In experiments on As2Se3 (phase not stated), the thermal conductivity is 1.4 W/(m K) (298 K). At the Boltzmann equation in r2SCAN+rVV10 level, monoclinic arsenic(III) selenide shows a fractional contribution of intermode tunnelling to κ$_{ph}$ at T = 300 K from the phonon Boltzmann equation in r2SCAN of 4.42 %, a κ$_{ph}$ anisotropy ratio (max/min, 300 K, r2SCAN-BTE) of 4.79, a r2SCAN BTE phonon thermal conductivity κ$_{ph}$ in the direction of poorest heat conduction at 300 K of 0.69 W/(m·K), a mean fractional phonon linewidth at T = 300 K from r²SCAN Boltzmann transport calculations of 1.19 % and a direction-averaged lattice thermal conductivity κ$_{L}$ at 300 K from dispersion-corrected r2SCAN of 1.9 W/(m·K).

At the Boltzmann equation in r2SCAN level, ilmenite-type sodium bismuthate(V) shows a fractional contribution of intermode tunnelling to κ$_{ph}$ at T = 300 K from the phonon Boltzmann equation in r2SCAN of 3.95 %, a κ$_{ph}$ anisotropy ratio (max/min, 300 K, r2SCAN-BTE) of 2.71, a r2SCAN BTE phonon thermal conductivity κ$_{ph}$ in the direction of poorest heat conduction at 300 K of 2.39 W/(m·K), a mean fractional phonon linewidth at T = 300 K from r²SCAN Boltzmann transport calculations of 2.13 % and a BTE-calculated mean phonon thermal conductivity κ$_{ph}$ at 300 K using the r²SCAN functional of 5.12 W/(m·K).

According to Boltzmann equation in r2SCAN, Mg$_{2}$Zn$_{3}$SeS$_{4}$ (I-4m2, No. 119) has a fractional contribution of intermode tunnelling to κ$_{ph}$ at T = 300 K from the phonon Boltzmann equation in r2SCAN of 1.45 %, a κ$_{ph}$ anisotropy ratio (max/min, 300 K, r2SCAN-BTE) of 1.80, a r2SCAN BTE phonon thermal conductivity κ$_{ph}$ in the direction of poorest heat conduction at 300 K of 8.76 W/(m·K), a mean fractional phonon linewidth at T = 300 K from r²SCAN Boltzmann transport calculations of 1.32 %, a BTE-calculated mean phonon thermal conductivity κ$_{ph}$ at 300 K using the r²SCAN functional of 13.46 W/(m·K) and a r²SCAN κ$_{l}$,avg at T = 300 K and grain size d = 20 nm of 3.3 W/(m·K).

As measured, InSe (γ, R3m) has a thermal conductivity of 8.5 W/(m K) (in the basal plane). According to Boltzmann equation in r2SCAN+rVV10, ε-indium(II) selenide (P-6m2, No. 187) has a fractional contribution of intermode tunnelling to κ$_{ph}$ at T = 300 K from the phonon Boltzmann equation in r2SCAN of 0.50 %, a κ$_{ph}$ anisotropy ratio (max/min, 300 K, r2SCAN-BTE) of 7.82, a r2SCAN BTE phonon thermal conductivity κ$_{ph}$ in the direction of poorest heat conduction at 300 K of 1.47 W/(m·K), a mean fractional phonon linewidth at T = 300 K from r²SCAN Boltzmann transport calculations of 0.90 % and a BTE-calculated mean phonon thermal conductivity κ$_{ph}$ at 300 K using the r²SCAN functional of 8.14 W/(m·K).